Computed values

According to DFT (r2SCAN), GaAl2N3 in No. 139 (under biaxial strain of -0.8% in the (001) plane) has an energy relative to the unstrained cell of 1.657 meV/atom and a mean in-plane stress, positive in tension of -3.842 GPa.

According to DFT (PBEsol), Ca2PF in Pmmn (+1% biaxial strain in the (001) plane) has an energy relative to the unstrained cell of 1.408 meV/atom and a mean in-plane stress, positive in tension of 1.073 GPa.

According to GFN1-xTB (tight binding), open-framework Si (Si24) in Cmcm (+1.12% shear strain between [010] and [001]) has an energy relative to the unstrained cell of 0.205 meV/atom and a shear stress of 0.248 GPa.

At the r²SCAN+D3(BJ)+SOC level, zincblende HgTe (biaxially strained by +1.5% in the (110) plane, cell otherwise fixed) shows an energy relative to the unstrained cell of 4.600 meV/atom and a mean in-plane stress, positive in tension of 1.377 GPa.

At the PET-OMat-S (machine-learned potential) level, Ge3Si2C in No. 156 (under biaxial strain of +0.8% in the (11-20) plane) shows an energy relative to the unstrained cell of 1.356 meV/atom and a mean in-plane stress, positive in tension of 1.438 GPa.

At the r²SCAN+D3(BJ)-ATM level, gray antimony (Sb) (under biaxial strain of +1% in the (11-20) plane) shows an energy relative to the unstrained cell of 1.359 meV/atom and a mean in-plane stress, positive in tension of 0.707 GPa.

According to DFT (PBEsol), tetragonal SrHfO3 (under biaxial strain of +2% in the (001) plane) has an energy relative to the unstrained cell of 10.07 meV/atom and a mean in-plane stress, positive in tension of 5.829 GPa.

According to DFT (LDA), Mg2Si2PSbAs2 in No. 5 (under biaxial strain of -3% in the (001) plane) has an energy relative to the unstrained cell of 13.80 meV/atom and a mean in-plane stress, positive in tension of -3.107 GPa.

According to DFT (r2SCAN), Ta2O5 in No. 12 (under biaxial strain of -2% in the (100) plane) has an energy relative to the unstrained cell of 6.590 meV/atom and a mean in-plane stress, positive in tension of -3.054 GPa.

According to DFT (LDA), InSn in P4/mmm (+2% uniaxial strain along [100], other dimensions held) (remark: doubtful) has an energy relative to the unstrained cell of 3.134 meV/atom.

According to DFT (PBEsol), MgGa2Se3Te in No. 1 (+1.5% strain along [010], no Poisson relaxation) has an energy relative to the unstrained cell of 0.900 meV/atom and a uniaxial stress, positive in tension of 0.717 GPa.

According to SevenNet-0+D3(BJ) (machine-learned potential), K2SrSnTe4 in I-42m (+1.5% uniaxial strain along [100], other dimensions held) has an energy relative to the unstrained cell of 0.725 meV/atom and a uniaxial stress, positive in tension of 0.446 GPa.